Computed values

ZrPd5 [C2/m] | r²SCAN | colour CIELAB (L*): 80 | colour CIELAB (a*): 0.00 | colour CIELAB (b*): -1 | colour CIELAB (C*): 1
YNi3Zn9 [C2/m] | r²SCAN | colour CIELAB (L*): 81 | colour CIELAB (a*): 0.00 | colour CIELAB (b*): 2 | colour CIELAB (C*): 2
Fe3Rh4Zn [Pmmm] | r²SCAN | colour CIELAB (L*): 81 | colour CIELAB (a*): 1 | colour CIELAB (b*): -2 | colour CIELAB (C*): 2
TaNbGe [Fmmm] | r²SCAN | colour CIELAB (L*): 79 | colour CIELAB (a*): 0.00 | colour CIELAB (b*): 2 | colour CIELAB (C*): 2
ordered CaPt2In0.5Al1.5 [P-4m2] | r²SCAN | colour CIELAB (L*): 85 | colour CIELAB (a*): -2 | colour CIELAB (b*): 7 | colour CIELAB (C*): 8
CuAg2Zn3 [Cmmm] | r²SCAN | colour CIELAB (L*): 84 | colour CIELAB (a*): 15 | colour CIELAB (b*): 10 | colour CIELAB (C*): 18
Nb12AlSn3 [Pmmm] | r²SCAN | colour CIELAB (L*): 79 | colour CIELAB (a*): 2 | colour CIELAB (b*): 1 | colour CIELAB (C*): 2
TaRh2 [Pnma] | r²SCAN | colour CIELAB (L*): 77 | colour CIELAB (a*): 1 | colour CIELAB (b*): -1 | colour CIELAB (C*): 1